## La2Co5PtAl4 (Cmmm)
r2SCAN meta-GGA results
remark: doubtful
K0: 63 GPa

## Rh2CaGeP (I4mm)
PET-OMAD-S (machine-learned potential) results
K0: 120 GPa

## alpha-PbO (P4/nmm)
r2SCAN+rVV10 results
lowest optical phonon frequency at Γ (imaginary shown as negative): 86.01 cm-1

## AgScY2 (P4mm)
r2SCAN meta-GGA results
electron-phonon resistivity at 300 K: 101.2 uOhm cm

## VTaSi2P2 (P4mm)
WC results
electronic density of states near the Fermi level (within about 0.2 eV): 0.275 states/eV per atom

## CaPdZn (Imma)
rev-vdW-DF2 results
calculated band gap Eg: 0.00 eV

## InGa3Al2N6 (C222)
r2SCAN+rVV10 results
remark: doubtful: it includes the strain energy of another functional's geometry
ΔHf: -0.93 eV/atom

## CrNi3Zn2 (P4/mmm), on the lattice of MoNi3Zn2
mBEEF results
electronic density of states near the Fermi level (within about 0.2 eV): 0.716 states/eV per atom